formula, symmetry, functional, remark, result
Rh4Cu3LaO12, Im-3, r2SCAN+U, -, nearest neighbours (Cu–O) 1.95 Å; nearest neighbours (Rh–O) 2.00 Å; nearest neighbours (La–O) 2.64 Å
Y6Ge2Se3S, C2/m, r²SCAN, -, nearest neighbours (Y–Ge) 2.79 Å; nearest neighbours (Y–S) 2.85 Å; nearest neighbours (Y–Se) 2.94 Å
SnRhCa, P4/nmm, r²SCAN, -, interband ε2 (3 eV) 9.6; interband ε2 (5 eV) 4.3
InZnYSe3, Pnma, r2SCAN+rVV10, -, computed least direct gap 1.81 eV
Rb6Ge2O7, P21/c, r²SCAN, -, electron density of states mass 0.41 m_e; effective density of conduction states at 300 K 6.6e+18 per cm³; distance to the next conduction band 1.65 eV; hole mass 5.6 m_e; hole density of states mass 4.9 m_e; effective density of valence states at 300 K 2.7e+20 per cm³
ordered Sr0.5Ca0.5SiP2, I-4, r²SCAN, elastically unstable, density 2.86 g/cm³
Rb2KScBr6, P21/c, r2SCAN+rVV10, -, computed least direct gap 3.88 eV
Ru3Bi7O18, Cm, HSE, -, computed band gap 1.3 eV
Zn2SrNaF8, I-4, r²SCAN, -, states at the Fermi level 0.67 per eV per atom
TaAg3Se4, P-43m, r2SCAN+rVV10, -, energy above hull 11 meV/atom; cohesive energy 4.01 eV/atom; density 5.85 g/cm³; formation energy with spin-orbit coupling -0.423 eV/atom
NpScAcO6, P-31c, r2SCAN shifted to the HSE06 gap, -, refractive index at 589 nm (across c) 2.08; refractive index at 589 nm (along c) 1.96
AuPdMgY, F-43m, r²SCAN, -, interband ε2 (0.5 eV) 71; interband ε2 (0.75 eV) 49; interband ε2 (1 eV) 16; interband ε2 (1.25 eV) 8.2; interband ε2 (1.5 eV) 5.5; interband ε2 (2 eV) 3.3